First-principles data

glassy B0.63Si0.2Ba0.17O1.52 by r²SCAN+rVV10 (remark: a learned potential made the glass) → electronic contribution to the dielectric constant 2.47, static dielectric constant ε0 6.38
amorphous Si83P17 oxide by r²SCAN+rVV10 (remark: a learned potential made the glass) → electronic contribution to the dielectric constant 2.19, static dielectric constant ε0 4.11
glassy Al0.46K0.25Si0.16Sr0.13O1.27 by r²SCAN+rVV10 (remark: a learned potential made the glass) → electronic contribution to the dielectric constant 2.49, static dielectric constant ε0 7.74
glassy Ta0.74Bi0.14Ti0.12O2.3 by r²SCAN+rVV10 (remark: a learned potential made the glass) → electronic contribution to the dielectric constant 4.56, static dielectric constant ε0 23.3
glassy Se0.78Ge0.22 by r²SCAN+rVV10 (remark: a learned potential made the glass) → electronic contribution to the dielectric constant 6.35, static dielectric constant ε0 8.08
glassy La0.59Nb0.41O1.91 by r²SCAN+rVV10 (remark: a learned potential made the glass) → electronic contribution to the dielectric constant 4.28, static dielectric constant ε0 24.6
glassy hafnium aluminum oxynitride (Al/(Hf+Al) = 0.36, N/(N+O) = 0.47) by r²SCAN+rVV10 (remark: a learned potential made the glass) → electronic contribution to the dielectric constant 5.17, static dielectric constant ε0 20.6
glassy C0.9B0.05N0.05 (density 3.092 g/cm³) by r²SCAN+rVV10 (remark: a learned potential made the glass) → electronic contribution to the dielectric constant 8.72, static dielectric constant ε0 9.58
glassy InZnOx (In:Zn = 84:16) by r²SCAN+rVV10 (remark: a learned potential made the glass) → electronic contribution to the dielectric constant 4.54, static dielectric constant ε0 16.7
glassy In0.34Sn0.29Zn0.29Zr0.08O1.54 by r²SCAN+rVV10 (remark: a learned potential made the glass) → electronic contribution to the dielectric constant 4.43, static dielectric constant ε0 18.0
amorphous Sb43Ge11Se25Te21 by r²SCAN+rVV10 (remark: a learned potential made the glass) → electronic contribution to the dielectric constant 18.2, static dielectric constant ε0 40.5
glassy Sn0.73Ga0.17In0.1Ox by r²SCAN+rVV10 (remark: a learned potential made the glass) → electronic contribution to the dielectric constant 4.18, static dielectric constant ε0 14.1
glassy Se-Ge-Sb (30 at.% Ge and 10 at.% Sb, balance Se) by r²SCAN+rVV10 (remark: a learned potential made the glass) → electronic contribution to the dielectric constant 8.79, static dielectric constant ε0 15.9
glassy Te0.43Ge0.4S0.17 by r²SCAN+rVV10 (remark: a learned potential made the glass) → electronic contribution to the dielectric constant 16.6, static dielectric constant ε0 27.9
amorphous Hf79Ti12Zr9 oxide by r²SCAN+rVV10 (remark: a learned potential made the glass) → electronic contribution to the dielectric constant 4.66, static dielectric constant ε0 24.4
glassy S-As (30 at.% As, balance S) by r²SCAN+rVV10 (remark: a learned potential made the glass) → electronic contribution to the dielectric constant 5.53, static dielectric constant ε0 7.49
glassy aluminum yttrium silicon hafnium oxynitride (Y/(Al+Y+Si+Hf) = 0.24, Si/(Al+Y+Si+Hf) = 0.19, Hf/(Al+Y+Si+Hf) = 0.12, N/(N+O) = 0.19) by r²SCAN+rVV10 (remark: a learned potential made the glass) → electronic contribution to the dielectric constant 3.53, static dielectric constant ε0 12.5
glassy Al0.55La0.29Nb0.16O1.66 by r²SCAN+rVV10 (remark: a learned potential made the glass) → electronic contribution to the dielectric constant 3.57, static dielectric constant ε0 16.2
glassy As0.36S0.33Se0.31 by r²SCAN+rVV10 (remark: a learned potential made the glass) → electronic contribution to the dielectric constant 7.13, static dielectric constant ε0 10.4
glassy Se0.89Ge0.11 by r²SCAN+rVV10 (remark: a learned potential made the glass) → electronic contribution to the dielectric constant 6.66, static dielectric constant ε0 8.10
glassy Hf0.58La0.23Ta0.19O1.98 by r²SCAN+rVV10 (remark: a learned potential made the glass) → electronic contribution to the dielectric constant 4.33, static dielectric constant ε0 21.6
glassy Se0.76Sn0.13Sb0.06Ge0.05 by r²SCAN+rVV10 (remark: a learned potential made the glass) → electronic contribution to the dielectric constant 8.61, static dielectric constant ε0 15.0
glassy Al0.75La0.18Hf0.07O1.54 by r²SCAN+rVV10 (remark: a learned potential made the glass) → electronic contribution to the dielectric constant 3.22, static dielectric constant ε0 13.5
glassy Zn0.46In0.26Zr0.15Ga0.13O1.34 by r²SCAN+rVV10 (remark: a learned potential made the glass) → electronic contribution to the dielectric constant 4.22, static dielectric constant ε0 17.4
amorphous Ge17Ag5Se50S28 by r²SCAN+rVV10 (remark: a learned potential made the glass) → electronic contribution to the dielectric constant 6.61, static dielectric constant ε0 9.19
glassy silicon aluminum oxynitride (Al/(Si+Al) = 0.26, N/(N+O) = 0.37) by r²SCAN+rVV10 (remark: a learned potential made the glass) → electronic contribution to the dielectric constant 3.05, static dielectric constant ε0 6.68
glassy Zn0.72Ge0.28O1.28 by r²SCAN+rVV10 (remark: a learned potential made the glass) → electronic contribution to the dielectric constant 3.69, static dielectric constant ε0 11.0
glassy Si0.51B0.36Y0.13O1.76 by r²SCAN+rVV10 (remark: a learned potential made the glass) → electronic contribution to the dielectric constant 2.33, static dielectric constant ε0 5.15
glassy zirconium hafnium aluminum oxynitride (Hf/(Zr+Hf+Al) = 0.24, Al/(Zr+Hf+Al) = 0.07, N/(N+O) = 0.5) by r²SCAN+rVV10 (remark: a learned potential made the glass) → electronic contribution to the dielectric constant 6.30, static dielectric constant ε0 26.4
glassy Si0.69Al0.31O1.84 by r²SCAN+rVV10 (remark: a learned potential made the glass; the cells have voids) → electronic contribution to the dielectric constant 2.26, static dielectric constant ε0 4.77
glassy La0.45Al0.39Hf0.16O1.58 by r²SCAN+rVV10 (remark: a learned potential made the glass) → electronic contribution to the dielectric constant 3.72, static dielectric constant ε0 17.8
amorphous Ge29Si18Se53 by r²SCAN+rVV10 (remark: a learned potential made the glass) → electronic contribution to the dielectric constant 7.77, static dielectric constant ε0 12.7